First-principles data

MgO (space group Fm-3m), Fe on Mg's site, charge -1, spin 3/2, about D2h symmetry by DD-PBE0 on HSE06 geometries => net spin on all the Fe atoms 2.87 electrons, net spin on all the Mg atoms -0.01 electrons, net spin on all the O atoms 0.14 electrons
gallium nitride, Mg on the Ga site complexed with Fe on the Ga site, charge -1, spin 5/2, about Cs symmetry by PBEsol on HSE06 geometries => net spin on all the Fe atoms 3.81 electrons, net spin on all the Ga atoms 0.17 electrons, net spin on all the Mg atoms 0.01 electrons, net spin on all the N atoms 1.00 electrons
β-Ga2O3 (space group C2/m), Fe on Ga's site next to interstitial H, charge 0, spin 2, on the Ga site with 6 O at a mean 2.00 Å, about C1 symmetry by DD-PBE0 on HSE06 geometries => net spin on all the Fe atoms 3.71 electrons, net spin on all the Ga atoms 0.02 electrons, net spin on all the H atoms 0.00 electrons, net spin on all the O atoms 0.27 electrons
cubic yttria, Fe on the Y site, charge +2, spin 3/2, on the Y site with 6 O at a mean 2.28 Å, about S6 symmetry by PBEsol on HSE06 geometries => net spin on all the Fe atoms 2.52 electrons, net spin on all the O atoms 0.44 electrons, net spin on all the Y atoms 0.04 electrons